Simulation summary

Li4CuZnO4 [Imm2] by r²SCAN → magnetization M 0.00 μ_B/atom
CuCr2B2O10 [C2] by PBE → magnetization M 0.07 μ_B/atom
Cs2NaFeF6 [Fm-3m] by r²SCAN → magnetization M 0.00 μ_B/atom
monoclinic VCuF₈ [P2/c] by r2SCAN+U (remark: the magnetic order is undecided) → magnetization M 0.20 μ_B/atom
hexagonal BiLi₅I₂ [P6₃mc] by r2SCAN+rVV10 → magnetization M 0.00 μ_B/atom
hexagonal NbScB₄ [P6/mmm] by r²SCAN → magnetization M 0.00 μ_B/atom
tetragonal Ti₃Sr₄O₁₀ [I4/mmm] by r2SCAN+rVV10 → magnetization M 0.00 μ_B/atom
monoclinic AlNa₅O₄ [C2/c] by PBE → magnetization M 0.00 μ_B/atom
rhombohedral La₂CTe [R-3m] by r2SCAN+rVV10 → magnetization M 0.00 μ_B/atom
trigonal Ru₃Ta₂Ti [P-3m1] by PBE → magnetization M 0.00 μ_B/atom
cubic TaCs₂Cl₆ [Fm-3m] by rev-vdW-DF2 → magnetization M 0.11 μ_B/atom
RhSn4 [Fd-3m] by PBE → magnetization M 0.00 μ_B/atom
tetragonal Au₂Ti [I4/mmm] by r²SCAN → magnetization M 0.00 μ_B/atom
tetragonal BiBa₂ [I4/mmm] by r2SCAN+rVV10 → magnetization M 0.00 μ_B/atom
cubic PtTmSb [F-43m] by r²SCAN (remark: 4f moments left out) → magnetization M 0.00 μ_B/atom
rhombohedral FeI₃ [R-3c] by r2SCAN+U → magnetization M 0.00 μ_B/atom